Computed values

DFT-r2SCAN gives AuCu3-type In<sub>3</sub>Y an interband imaginary permittivity ε″ at 0.5 eV of 46, an interband imaginary permittivity ε″ at 0.75 eV of 18, an interband imaginary permittivity ε″ at 1 eV of 34, an interband imaginary permittivity ε″ at 1.25 eV of 42, an interband imaginary permittivity ε″ at 1.5 eV of 39 and an interband imaginary permittivity ε″ at 2 eV of 30.
r2SCAN+rVV10 gives tetragonal silver indium tin telluride (Ag<sub>2</sub>InSnTe<sub>4</sub>) (space group I-42m) an interband imaginary permittivity ε″ at 3 eV of 6.3 and an interband imaginary permittivity ε″ at 5 eV of 9.7.
DFT-r2SCAN gives tetragonal lanthanum iridium gold germanide (La<sub>2</sub>Ir<sub>3</sub>AuGe<sub>4</sub>) (space group P-4m2) an interband imaginary permittivity ε″ at 0.5 eV of 70, an interband imaginary permittivity ε″ at 0.75 eV of 57, an interband imaginary permittivity ε″ at 1 eV of 38, an interband imaginary permittivity ε″ at 1.25 eV of 29, an interband imaginary permittivity ε″ at 1.5 eV of 18 and an interband imaginary permittivity ε″ at 2 eV of 11.
DFT-r2SCAN gives Ba2Au4AlSn3 (space group P-4m2) an interband imaginary permittivity ε″ at 3 eV of 9.9 and an interband imaginary permittivity ε″ at 5 eV of 6.2.
DFT-r2SCAN gives Pd3Ag2As2 (space group C2/m) an interband imaginary permittivity ε″ at 0.5 eV of 68, an interband imaginary permittivity ε″ at 0.75 eV of 48, an interband imaginary permittivity ε″ at 1 eV of 34, an interband imaginary permittivity ε″ at 1.25 eV of 27, an interband imaginary permittivity ε″ at 1.5 eV of 23 and an interband imaginary permittivity ε″ at 2 eV of 14.
DFT-r2SCAN gives CaYCu2 (space group Amm2) an interband imaginary permittivity ε″ at 0.5 eV of 84, an interband imaginary permittivity ε″ at 0.75 eV of 67, an interband imaginary permittivity ε″ at 1 eV of 40, an interband imaginary permittivity ε″ at 1.25 eV of 28, an interband imaginary permittivity ε″ at 1.5 eV of 19 and an interband imaginary permittivity ε″ at 2 eV of 8.3.
DFT-r2SCAN gives tetragonal NbRu<sub>2</sub>Zn intermetallic (space group P4/mmm) an interband imaginary permittivity ε″ at 3 eV of 27 and an interband imaginary permittivity ε″ at 5 eV of 13.
r2SCAN+U gives rhombohedral calcium manganese oxide (CaMn<sub>4</sub>O<sub>8</sub>) (space group R-3m) an interband imaginary permittivity ε″ at 0.5 eV of 0.12, an interband imaginary permittivity ε″ at 0.75 eV of 0.04, an interband imaginary permittivity ε″ at 1 eV of 1.1, an interband imaginary permittivity ε″ at 1.25 eV of 2.3, an interband imaginary permittivity ε″ at 1.5 eV of 1.6 and an interband imaginary permittivity ε″ at 2 eV of 0.94.
DFT-r2SCAN predicts that Mg2Zr3Ag2 (space group Cmmm) has an interband imaginary permittivity ε″ at 3 eV of 11 and an interband imaginary permittivity ε″ at 5 eV of 5.0.
DFT-r2SCAN predicts that Ni3Bi2 (space group Ibam) has an interband imaginary permittivity ε″ at 3 eV of 11 and an interband imaginary permittivity ε″ at 5 eV of 7.1.
r2SCAN+rVV10 gives trigonal Sn<sub>3</sub>SeS<sub>2</sub> (space group P-3m1) an interband imaginary permittivity ε″ at 0.5 eV of 20, an interband imaginary permittivity ε″ at 0.75 eV of 16, an interband imaginary permittivity ε″ at 1 eV of 16, an interband imaginary permittivity ε″ at 1.25 eV of 20, an interband imaginary permittivity ε″ at 1.5 eV of 23 and an interband imaginary permittivity ε″ at 2 eV of 33.
r2SCAN+rVV10 predicts that InSn2GeTe4 (space group P2/m) has an interband imaginary permittivity ε″ at 0.5 eV of 23, an interband imaginary permittivity ε″ at 0.75 eV of 39, an interband imaginary permittivity ε″ at 1 eV of 48, an interband imaginary permittivity ε″ at 1.25 eV of 44, an interband imaginary permittivity ε″ at 1.5 eV of 43 and an interband imaginary permittivity ε″ at 2 eV of 44.
DFT-r2SCAN predicts that tetragonal TaPt intermetallic (space group P4/mmm) has an interband imaginary permittivity ε″ at 3 eV of 13 and an interband imaginary permittivity ε″ at 5 eV of 10.
DFT-r2SCAN predicts that cubic nickel ruthenium arsenide (NiRuAs) (space group F-43m) has an interband imaginary permittivity ε″ at 0.5 eV of 19, an interband imaginary permittivity ε″ at 0.75 eV of 26, an interband imaginary permittivity ε″ at 1 eV of 39, an interband imaginary permittivity ε″ at 1.25 eV of 27, an interband imaginary permittivity ε″ at 1.5 eV of 21 and an interband imaginary permittivity ε″ at 2 eV of 16.
DFT-r2SCAN gives tetragonal strontium palladium platinum arsenide (SrPd<sub>2</sub>PtAs) (space group P4/nmm) an interband imaginary permittivity ε″ at 0.5 eV of 42, an interband imaginary permittivity ε″ at 0.75 eV of 39, an interband imaginary permittivity ε″ at 1 eV of 22, an interband imaginary permittivity ε″ at 1.25 eV of 22, an interband imaginary permittivity ε″ at 1.5 eV of 21 and an interband imaginary permittivity ε″ at 2 eV of 16.
DFT-r2SCAN gives tetragonal Sr<sub>2</sub>MgIr<sub>3</sub>Sn<sub>4</sub> intermetallic (space group P-4m2) an interband imaginary permittivity ε″ at 3 eV of 7.6 and an interband imaginary permittivity ε″ at 5 eV of 6.3.
DFT-r2SCAN predicts that tetragonal cesium tin oxide (CsSn<sub>4</sub>O<sub>8</sub>) (space group I4/m) has an interband imaginary permittivity ε″ at 3 eV of 0.12 and an interband imaginary permittivity ε″ at 5 eV of 1.0.
DFT-r2SCAN gives rhombohedral Y<sub>4</sub>NiIr<sub>2</sub> intermetallic (space group R-3m) an interband imaginary permittivity ε″ at 3 eV of 9.1 and an interband imaginary permittivity ε″ at 5 eV of 9.0.
DFT-r2SCAN predicts that orthorhombic tantalum ruthenium germanide (Ta<sub>5</sub>Ru<sub>6</sub>Ge) (space group Immm) has an interband imaginary permittivity ε″ at 3 eV of 27 and an interband imaginary permittivity ε″ at 5 eV of 17.
DFT-r2SCAN gives YPdAuZn (space group R3m) an interband imaginary permittivity ε″ at 0.5 eV of 65, an interband imaginary permittivity ε″ at 0.75 eV of 38, an interband imaginary permittivity ε″ at 1 eV of 26, an interband imaginary permittivity ε″ at 1.25 eV of 19, an interband imaginary permittivity ε″ at 1.5 eV of 13 and an interband imaginary permittivity ε″ at 2 eV of 9.6.
DFT-r2SCAN predicts that tetragonal Ta<sub>5</sub>Mn intermetallic (space group P4/mmm) has an interband imaginary permittivity ε″ at 3 eV of 18 and an interband imaginary permittivity ε″ at 5 eV of 14.
DFT-r2SCAN gives tetragonal MoCo<sub>8</sub> intermetallic (space group I4/mmm) an interband imaginary permittivity ε″ at 0.5 eV of 83, an interband imaginary permittivity ε″ at 0.75 eV of 61, an interband imaginary permittivity ε″ at 1 eV of 43, an interband imaginary permittivity ε″ at 1.25 eV of 39, an interband imaginary permittivity ε″ at 1.5 eV of 41 and an interband imaginary permittivity ε″ at 2 eV of 33.
DFT-r2SCAN predicts that orthorhombic MoNi intermetallic (space group Cmcm) has an interband imaginary permittivity ε″ at 0.5 eV of 75, an interband imaginary permittivity ε″ at 0.75 eV of 68, an interband imaginary permittivity ε″ at 1 eV of 47, an interband imaginary permittivity ε″ at 1.25 eV of 41, an interband imaginary permittivity ε″ at 1.5 eV of 38 and an interband imaginary permittivity ε″ at 2 eV of 39.
DFT-r2SCAN gives orthorhombic LaY<sub>2</sub>Mg<sub>3</sub>Pt<sub>3</sub> intermetallic (space group Amm2) an interband imaginary permittivity ε″ at 3 eV of 7.9 and an interband imaginary permittivity ε″ at 5 eV of 6.0.